TlAcSeS in R3m | r2SCAN+rVV10 | energy above the convex hull 49 meV/atom | crystal binding energy relative to isolated atoms 4.67 eV atom⁻¹ | volumetric mass density 6.97 g/cc | formation energy with SOC -1.641 eV atom⁻¹
orthorhombic WP | r2SCAN | unscreened plasma energy of the conduction electrons 3.65 eV | smallest principal value of unscreened ħω_p 2.77 eV | lowest plasmon frequency 23.79 eV | fraction of incident sunlight absorbed by an opaque specimen 45 % | fraction of daylight transmitted by a 10-nm-thick film 20 % | energy width ΔE of the hyperbolic window 0.00 eV
Ni$_5$GeAs$_2$ in Immm | r2SCAN | ΔH$_f$ -0.2 eV atom⁻¹
Li2TlCrF6 in C2/c | r2SCAN+U | magnitude of the Cr spin magnetic moment with spin-orbit coupling 2.40 μB | total spin magnetization with SOC 3.00 μB per formula unit